Computed values

Calculations on the band of the O-H stretch of OH bonded to Hf and Sn (one mode per cell) at the reacting site after the step Sn-O-H* + HfCl4 → Sn-O-HfCl3* + HCl (earlier: SnCl4 binds at O-H and loses Cl as HCl, then H2O replaces the grafted group's Cl with OH, releasing HCl (three times)) on α-cristobalite SiO$_{2}$(101) surface with 4.9 single silanol groups per nm² (1.6 nm² cell) with r2SCAN+rVV10 (remark: the product may have lower forms) yield an avg. bond length (stretching bonds) of 0.964 Å and a Cartesian harmonic force constant k coupling the two atoms along their bond of 49.2 eV/Å².